Computed values

We ran r2SCAN on an In atom (bonded to 6 O; 3.99 Å from the defect) at an O vacancy holding one H (charge +1; as H on metal; the missing O was bonded to 1 In and 3 Zn; nearest metals Zn at 2.0 Å, Zn at 2.0 Å, In at 2.4 Å, Zn at 2.4 Å and Zn at 3.2 Å) in amorphous In-Zn-O with In:Zn = 1:3 (remark: not checked against measurements; a learned potential made the glass; without the cell's charged background, about 0.2 eV higher per unit of positive charge; with the core hole its sign may differ) and found that its In 1s binding energy shift in the initial-state approximation, relative to the In mean in the pristine film is -0.16 eV and its In 1s binding energy shift in the initial-state approximation, relative to the same atom without the defect is -0.02 eV. When an In atom (bonded to 5 O; 3.88 Å from the defect) at interstitial H (charge -1; as a hydroxyl; nearest metals In at 2.4 Å, In at 2.4 Å, In at 2.5 Å, In at 2.9 Å and Ga at 3.0 Å) in In-Ga-Zn oxide (amorphous, 4:1:1 metal atomic ratio) is calculated with r2SCAN (remark: not checked against measurements; a learned potential made the glass; metals trap two of the electrons, and in HSE06 such forms are almost never as stable as charge +1; includes a lasting rearrangement of the glass; without the cell's charged background, about 0.2 eV higher per unit of positive charge; with the core hole its sign may differ), the In 1s binding energy shift in the initial-state approximation, relative to the In mean in the pristine film is 0.09 eV and the In 1s binding energy shift in the initial-state approximation, relative to the same atom without the defect is 0.12 eV. When an In atom (bonded to 6 O; 3.52 Å from the defect) at an O vacancy holding one H (charge +1; as H on metal; the missing O was bonded to 1 In, 1 Ga and 1 Zn; nearest metals In at 1.8 Å, Zn at 2.5 Å, Ga at 2.6 Å, In at 3.2 Å and Zn at 3.4 Å) in In-Ga-Zn oxide (amorphous, 1:1:4 metal atomic ratio) is calculated with r2SCAN (remark: not checked against measurements; a learned potential made the glass; without the cell's charged background, about 0.2 eV higher per unit of positive charge; with the core hole its sign may differ), the In 1s binding energy shift in the initial-state approximation, relative to the In mean in the pristine film is 0.05 eV and the In 1s binding energy shift in the initial-state approximation, relative to the same atom without the defect is 0.17 eV. When an In atom (bonded to 6 O; 3.70 Å from the defect) at an O vacancy (charge 0; the missing O was bonded to 3 In and 1 Ga; nearest metals Ga at 1.6 Å, In at 1.9 Å, In at 2.4 Å, In at 2.5 Å and In at 3.7 Å) in amorphous In-Ga-O with In:Ga = 3:1 is calculated with r2SCAN (remark: not checked against measurements; a learned potential made the glass; with the core hole its sign may differ), the In 1s binding energy shift in the initial-state approximation, relative to the In mean in the pristine film is 0.03 eV and the In 1s binding energy shift in the initial-state approximation, relative to the same atom without the defect is -0.05 eV. When an In atom (bonded to 6 O; 3.88 Å from the defect) at interstitial H (charge +1; as a hydroxyl; nearest metals Zn at 2.3 Å, In at 2.5 Å, Zn at 2.6 Å, Ga at 2.6 Å and Zn at 2.8 Å) in amorphous InGaZnO4 is calculated with r2SCAN (remark: not checked against measurements; a learned potential made the glass; without the cell's charged background, about 0.2 eV higher per unit of positive charge; with the core hole its sign may differ), the In 1s binding energy shift in the initial-state approximation, relative to the In mean in the pristine film is 0.35 eV and the In 1s binding energy shift in the initial-state approximation, relative to the same atom without the defect is -0.01 eV. We ran r2SCAN on an In atom (bonded to 6 O; 3.58 Å from the defect) at an O vacancy holding two H (charge +2; as one H on metal and a hydroxyl; the missing O was bonded to 1 In, 1 Ga and 2 Zn; nearest metals Zn at 1.7 Å, Ga at 2.0 Å, Zn at 2.1 Å, In at 3.0 Å and Ga at 3.4 Å) in In-Ga-Zn oxide (amorphous, 3:1:2 metal atomic ratio) (remark: not checked against measurements; a learned potential made the glass; includes a lasting rearrangement of the glass; without the cell's charged background, about 0.2 eV higher per unit of positive charge; with the core hole its sign may differ) and found that its In 1s binding energy shift in the initial-state approximation, relative to the In mean in the pristine film is -0.16 eV and its In 1s binding energy shift in the initial-state approximation, relative to the same atom without the defect is -0.06 eV. When an In atom (bonded to 5 O; 3.45 Å from the defect) at interstitial H (charge +1; as a hydroxyl; nearest metals In at 2.7 Å, In at 2.7 Å, In at 2.9 Å, Ga at 2.9 Å and In at 3.0 Å) in amorphous In-Ga oxide (In:Ga = 1:1) is calculated with r2SCAN (remark: not checked against measurements; a learned potential made the glass; without the cell's charged background, about 0.2 eV higher per unit of positive charge; with the core hole its sign may differ), the In 1s binding energy shift in the initial-state approximation, relative to the In mean in the pristine film is 0.24 eV and the In 1s binding energy shift in the initial-state approximation, relative to the same atom without the defect is 0.01 eV. When an In atom (bonded to 5 O; 2.73 Å from the defect) at interstitial H (charge -1; as a hydroxyl; nearest metals In at 2.6 Å, Zn at 2.7 Å, In at 2.7 Å, In at 2.7 Å and Zn at 2.8 Å) in amorphous In-Zn oxide (In:Zn = 2:1) is calculated with r2SCAN (remark: not checked against measurements; a learned potential made the glass; it may ionize in a larger cell; metals trap two of the electrons, and in HSE06 such forms are almost never as stable as charge +1; without the cell's charged background, about 0.2 eV higher per unit of positive charge; with the core hole its sign may differ), the In 1s binding energy shift in the initial-state approximation, relative to the In mean in the pristine film is -0.21 eV and the In 1s binding energy shift in the initial-state approximation, relative to the same atom without the defect is 0.03 eV. When an In atom (bonded to 6 O; 2.72 Å from the defect) at interstitial H (charge -1; as a hydroxyl; nearest metals In at 2.6 Å, In at 2.7 Å, In at 3.0 Å, In at 3.2 Å and In at 3.2 Å) in amorphous In2O3 is calculated with r2SCAN (remark: not checked against measurements; a learned potential made the glass; it may ionize in a larger cell; metals trap two of the electrons, and in HSE06 such forms are almost never as stable as charge +1; includes a lasting rearrangement of the glass; without the cell's charged background, about 0.2 eV higher per unit of positive charge; with the core hole its sign may differ), the In 1s binding energy shift in the initial-state approximation, relative to the In mean in the pristine film is -0.05 eV and the In 1s binding energy shift in the initial-state approximation, relative to the same atom without the defect is 0.14 eV. We ran r2SCAN on an In atom (bonded to 5 O; 2.68 Å from the defect) at interstitial H (charge +1; as a hydroxyl; nearest metals Ga at 2.3 Å, Zn at 2.7 Å, In at 2.7 Å, Ga at 2.9 Å and In at 2.9 Å) in amorphous In-Ga-Zn oxide (In:Ga:Zn = 1:3:2) (remark: not checked against measurements; a learned potential made the glass; without the cell's charged background, about 0.2 eV higher per unit of positive charge; with the core hole its sign may differ) and found that its In 1s binding energy shift in the initial-state approximation, relative to the In mean in the pristine film is 0.29 eV and its In 1s binding energy shift in the initial-state approximation, relative to the same atom without the defect is 0.17 eV. When an In atom (bonded to 6 O; 2.74 Å from the defect) at interstitial H (charge -1; as a hydroxyl; nearest metals In at 2.5 Å, In at 2.6 Å, In at 2.7 Å, Zn at 2.8 Å and In at 2.8 Å) in amorphous In-Ga-Zn oxide (In:Ga:Zn = 3:1:1) is calculated with r2SCAN (remark: not checked against measurements; a learned potential made the glass; metals trap two of the electrons, and in HSE06 such forms are almost never as stable as charge +1; includes a lasting rearrangement of the glass; without the cell's charged background, about 0.2 eV higher per unit of positive charge; with the core hole its sign may differ), the In 1s binding energy shift in the initial-state approximation, relative to the In mean in the pristine film is 0.17 eV and the In 1s binding energy shift in the initial-state approximation, relative to the same atom without the defect is -0.08 eV. We ran r2SCAN on an In atom (bonded to 5 O and 1 H; to 5 O without the defect; 1.88 Å from the defect) at interstitial H (charge -1; as H on metal; nearest metals In at 1.9 Å, In at 1.9 Å, Ga at 2.7 Å, Ga at 2.8 Å and Ga at 3.3 Å) in amorphous In-Ga-O with In:Ga = 1:2 (remark: not checked against measurements; a learned potential made the glass; usually not the lowest form at this charge; without the cell's charged background, about 0.2 eV higher per unit of positive charge; with the core hole its sign may differ) and found that its In 1s binding energy shift in the initial-state approximation, relative to the In mean in the pristine film is -0.04 eV and its In 1s binding energy shift in the initial-state approximation, relative to the same atom without the defect is 0.02 eV. We ran r2SCAN on an In atom (with a share of the trapped electrons; neighbours O at 2.05, 2.15, 2.21 and 2.24 Å; nearest metal Ga at 2.60 Å; 4.67 Å from the defect) at an O vacancy holding one H (charge -1; as H on metal; the missing O was bonded to 2 In, 1 Ga and 1 Zn; nearest metals In at 2.0 Å, Zn at 2.0 Å, Ga at 2.5 Å, In at 2.6 Å and Zn at 3.1 Å) in In-Ga-Zn oxide (amorphous, 1:3:6 metal atomic ratio) (remark: not checked against measurements; a learned potential made the glass; the structure isn't a minimum in HSE06; metals trap two of the electrons, and in HSE06 such forms are almost never as stable as charge +1; includes a lasting rearrangement of the glass; without the cell's charged background, about 0.2 eV higher per unit of positive charge; with the core hole its sign may differ) and found that its In 1s binding energy shift in the initial-state approximation, relative to the In mean in the pristine film is -0.06 eV and its In 1s binding energy shift in the initial-state approximation, relative to the same atom without the defect is -0.03 eV. We ran r2SCAN on an In atom (bonded to 6 O; 2.58 Å from the defect) at interstitial H (charge -1; as a hydroxyl; nearest metals In at 2.6 Å, In at 2.7 Å, In at 2.8 Å, In at 2.9 Å and In at 2.9 Å) in amorphous In-Zn oxide (In:Zn = 5:1) (remark: not checked against measurements; a learned potential made the glass; it may ionize in a larger cell; metals trap two of the electrons, and in HSE06 such forms are almost never as stable as charge +1; includes a lasting rearrangement of the glass; without the cell's charged background, about 0.2 eV higher per unit of positive charge; with the core hole its sign may differ) and found that its In 1s binding energy shift in the initial-state approximation, relative to the In mean in the pristine film is 0.04 eV and its In 1s binding energy shift in the initial-state approximation, relative to the same atom without the defect is 0.03 eV. When an In atom (with a share of the trapped electrons; neighbours O at 2.12, 2.14, 2.19, 2.36 and 2.64 Å; nearest metal In at 2.84 Å; 1.74 Å from the defect) at an O vacancy (charge 0; the missing O was bonded to 2 In and 1 Ga; nearest metals In at 1.7 Å, In at 1.7 Å, Ga at 2.6 Å, Ga at 3.1 Å and Ga at 3.3 Å) in amorphous In-Ga oxide (In:Ga = 2:1) is calculated with r2SCAN (remark: not checked against measurements; a learned potential made the glass; it may ionize in a larger cell; with the core hole its sign may differ), the In 1s binding energy shift in the initial-state approximation, relative to the In mean in the pristine film is -0.09 eV and the In 1s binding energy shift in the initial-state approximation, relative to the same atom without the defect is 0.54 eV. When an In atom (bonded to 5 O; to 6 O without the defect; 2.45 Å from the defect) at an O vacancy holding two H (charge +2; as one H on metal and a hydroxyl; the missing O was bonded to 1 In and 2 Zn; nearest metals Zn at 1.9 Å, In at 2.2 Å, Zn at 2.4 Å, In at 3.1 Å and Zn at 3.6 Å) in In-Ga-Zn oxide (amorphous, 2:1:3 metal atomic ratio) is calculated with r2SCAN (remark: not checked against measurements; a learned potential made the glass; without the cell's charged background, about 0.2 eV higher per unit of positive charge; with the core hole its sign may differ), the In 1s binding energy shift in the initial-state approximation, relative to the In mean in the pristine film is 0.32 eV and the In 1s binding energy shift in the initial-state approximation, relative to the same atom without the defect is 0.43 eV. We ran r2SCAN on an In atom (bonded to 5 O; 3.18 Å from the defect) at interstitial H (charge +1; as a hydroxyl; nearest metals In at 2.5 Å, In at 2.6 Å, In at 2.8 Å, In at 2.9 Å and In at 2.9 Å) in In-Ga-Zn oxide (amorphous, 10:1:1 metal atomic ratio) (remark: not checked against measurements; a learned potential made the glass; the structure isn't a minimum in HSE06; includes a lasting rearrangement of the glass; without the cell's charged background, about 0.2 eV higher per unit of positive charge; with the core hole its sign may differ) and found that its In 1s binding energy shift in the initial-state approximation, relative to the In mean in the pristine film is -0.20 eV and its In 1s binding energy shift in the initial-state approximation, relative to the same atom without the defect is -0.06 eV. When an In atom (bonded to 5 O; to 6 O without the defect; 2.38 Å from the defect) at an O vacancy holding one H (charge +1; as H on metal; the missing O was bonded to 4 In; nearest metals In at 2.1 Å, In at 2.1 Å, In at 2.4 Å, In at 2.5 Å and In at 3.6 Å) in amorphous In-Zn-O with In:Zn = 1:1 is calculated with r2SCAN (remark: not checked against measurements; a learned potential made the glass; without the cell's charged background, about 0.2 eV higher per unit of positive charge; with the core hole its sign may differ), the In 1s binding energy shift in the initial-state approximation, relative to the In mean in the pristine film is -0.48 eV and the In 1s binding energy shift in the initial-state approximation, relative to the same atom without the defect is 0.35 eV. We ran r2SCAN on an In atom (with a share of the trapped electrons; neighbours O at 2.09, 2.17, 2.18, 2.21 and 2.42 Å; nearest metal Ga at 2.80 Å; 2.01 Å from the defect) at an O vacancy (charge 0; the missing O was bonded to 2 In, 1 Ga and 1 Zn; nearest metals Ga at 1.7 Å, In at 2.0 Å, In at 2.2 Å, Zn at 2.2 Å and Zn at 3.1 Å) in In-Ga-Zn oxide (amorphous, 2:1:1 metal atomic ratio) (remark: not checked against measurements; a learned potential made the glass; it may ionize in a larger cell; with the core hole its sign may differ) and found that its In 1s binding energy shift in the initial-state approximation, relative to the In mean in the pristine film is -0.02 eV and its In 1s binding energy shift in the initial-state approximation, relative to the same atom without the defect is 0.35 eV. When an In atom (bonded to 5 O; 3.95 Å from the defect) at interstitial H (charge -1; as a hydroxyl; nearest metals Zn at 2.4 Å, Zn at 2.4 Å, Zn at 2.6 Å, In at 2.9 Å and In at 3.0 Å) in In-Ga-Zn oxide (amorphous, 2:1:2 metal atomic ratio) is calculated with r2SCAN (remark: not checked against measurements; a learned potential made the glass; it may ionize in a larger cell; metals trap two of the electrons, and in HSE06 such forms are almost never as stable as charge +1; includes a lasting rearrangement of the glass; without the cell's charged background, about 0.2 eV higher per unit of positive charge; with the core hole its sign may differ), the In 1s binding energy shift in the initial-state approximation, relative to the In mean in the pristine film is 0.06 eV and the In 1s binding energy shift in the initial-state approximation, relative to the same atom without the defect is -0.18 eV. We ran r2SCAN on an In atom (bonded to 5 O; 3.47 Å from the defect) at interstitial H (charge -1; as H on metal; nearest metals In at 1.9 Å, In at 1.9 Å, Zn at 2.7 Å, In at 3.2 Å and In at 3.3 Å) in In-Ga-Zn oxide (amorphous, 3:2:1 metal atomic ratio) (remark: not checked against measurements; a learned potential made the glass; usually not the lowest form at this charge; without the cell's charged background, about 0.2 eV higher per unit of positive charge; with the core hole its sign may differ) and found that its In 1s binding energy shift in the initial-state approximation, relative to the In mean in the pristine film is -0.13 eV and its In 1s binding energy shift in the initial-state approximation, relative to the same atom without the defect is -0.10 eV. We ran r2SCAN on an In atom (with a share of the trapped electrons; neighbours O at 2.11, 2.15, 2.27 and 2.45 Å; nearest metal Ga at 2.71 Å; 1.77 Å from the defect) at an O vacancy holding one H (charge -1; as H on metal; the missing O was bonded to 1 In, 1 Ga and 1 Zn; nearest metals Ga at 1.4 Å, In at 1.8 Å, Zn at 2.2 Å, In at 3.2 Å and Zn at 3.3 Å) in In-Ga-Zn oxide (amorphous, 4:2:3 metal atomic ratio) (remark: not checked against measurements; a learned potential made the glass; it may ionize in a larger cell; metals trap two of the electrons, and in HSE06 such forms are almost never as stable as charge +1; without the cell's charged background, about 0.2 eV higher per unit of positive charge; with the core hole its sign may differ) and found that its In 1s binding energy shift in the initial-state approximation, relative to the In mean in the pristine film is 0.07 eV and its In 1s binding energy shift in the initial-state approximation, relative to the same atom without the defect is 0.27 eV. When an In atom (bonded to 6 O; 2.70 Å from the defect) at interstitial H (charge -1; as a hydroxyl; nearest metals Ga at 2.6 Å, In at 2.7 Å, In at 2.8 Å, In at 2.9 Å and Zn at 2.9 Å) in amorphous In-Ga-Zn oxide (In:Ga:Zn = 1:4:1) is calculated with r2SCAN (remark: not checked against measurements; a learned potential made the glass; metals trap two of the electrons, and in HSE06 such forms are almost never as stable as charge +1; includes a lasting rearrangement of the glass; without the cell's charged background, about 0.2 eV higher per unit of positive charge; with the core hole its sign may differ), the In 1s binding energy shift in the initial-state approximation, relative to the In mean in the pristine film is -0.47 eV and the In 1s binding energy shift in the initial-state approximation, relative to the same atom without the defect is -0.18 eV. When an In atom (with a share of the trapped electrons; neighbours O at 2.06, 2.07, 2.26 and 2.32 Å; nearest metal In at 2.92 Å; 5.35 Å from the defect) at interstitial H (charge -1; as a hydroxyl; nearest metals In at 2.5 Å, In at 2.6 Å, In at 2.6 Å, Ga at 2.9 Å and In at 3.0 Å) in In-Ga-Zn oxide (amorphous, 1:2:1 metal atomic ratio) is calculated with r2SCAN (remark: not checked against measurements; a learned potential made the glass; it may ionize in a larger cell; metals trap two of the electrons, and in HSE06 such forms are almost never as stable as charge +1; includes a lasting rearrangement of the glass; without the cell's charged background, about 0.2 eV higher per unit of positive charge; with the core hole its sign may differ), the In 1s binding energy shift in the initial-state approximation, relative to the In mean in the pristine film is 0.38 eV and the In 1s binding energy shift in the initial-state approximation, relative to the same atom without the defect is 0.17 eV.